Calculated properties

| Crystal | Case | Method | Result |
|---|---|---|---|
| cubic zinc-blende GaN with 25% of the cations substituted by Ca and 25% by Zr | stress-free, one quasi-random Ga24Ca12Zr12N48 cell | r²SCAN+rVV10 | effective coordination number of N 3.5; d_mean(N), bond length 2.033 angstrom |
| w-Al0.75Sc0.25N:Ga with Ga at 25% of cation sites | stress-free, one quasi-random Al24Sc12Ga12N48 cell | r²SCAN+rVV10 | effective coordination number of N 3.8; d_mean(N), bond length 1.944 angstrom |
| wurtzite Al0.75Sc0.25N with Ga on 8.33% of the cation sites | (0001) film at +3% biaxial strain, one quasi-random Al32Sc12Ga4N48 cell | r²SCAN+rVV10 | effective coordination number of N 3.8; d_mean(N), bond length 1.959 angstrom |
| layered hexagonal phase of AlN containing calcium at 4.17% and silicon at 4.17% of the cation sites, constrained to stay flat | stress-free, one quasi-random Al44Ca2Si2N48 cell | r²SCAN+rVV10 | effective coordination number of N 4.6; d_mean(N), bond length 1.947 angstrom |
| GaN in the NaCl (B1) structure containing 12.5% magnesium and 12.5% titanium on the metal sites | stress-free, one quasi-random Ga36Mg6Ti6N48 cell | r²SCAN+rVV10 | effective coordination number of N 5.9; d_mean(N), bond length 2.109 angstrom |
| layered hexagonal Al0.67Sc0.33N alloyed with B (8.33% of the cation sublattice), flat layers imposed | clamped to the wurtzite phase's (0001) plane at -2% biaxial strain, one quasi-random Al28Sc16B4N48 cell | r²SCAN+rVV10 | effective coordination number of N 2.9; d_mean(N), bond length 1.789 angstrom |
| w-Al0.75Sc0.25N:Gd with Gd at 12.5% of cation sites | stress-free, one quasi-random Al30Sc12Gd6N48 cell | r²SCAN+rVV10 | effective coordination number of N 3.6; d_mean(N), bond length 1.962 angstrom |
| wurtzite GaN with Zn on 8.33% of the cation sites and Si on 8.33% of the cation sites | (0001) film at +2% biaxial strain, one quasi-random Ga40Zn4Si4N48 cell | r²SCAN+rVV10 | effective coordination number of N 3.8; d_mean(N), bond length 1.941 angstrom |
| layered hexagonal phase of AlN containing zinc at 4.17% and titanium at 4.17% of the cation sites, constrained to stay flat | stress-free, one quasi-random Al44Zn2Ti2N48 cell | r²SCAN+rVV10 | effective coordination number of N 4.7; d_mean(N), bond length 1.951 angstrom |
| Ti/C co-doped Al0.67Sc0.33N (4.17% Ti on metal sites, 4.17% C on anion sites) constrained to the flat-layered hexagonal geometry | stress-free, one quasi-random Al30Sc16Ti2C2N46 cell | r²SCAN+rVV10 | effective coordination number of N 4.5; d_mean(N), bond length 2.018 angstrom; effective coordination number of C 4.7; d_mean(C), bond length 2.050 angstrom |
| Mg-Zr co-doped wurtzite AlN with 16.7% Mg and 16.7% Zr on the cation sites | (0001) film at -2% biaxial strain, one quasi-random Al32Mg8Zr8N48 cell | r²SCAN+rVV10 | effective coordination number of N 3.8; d_mean(N), bond length 1.927 angstrom |
| Si-doped wurtzite Al0.67Sc0.33N with Si on 12.5% of cation sites and charge-compensating vacancies on 4.17% of cation sites | stress-free, one quasi-random Al24Sc16Si6N48 cell | r²SCAN+rVV10 | effective coordination number of N 3.4; d_mean(N), bond length 1.908 angstrom |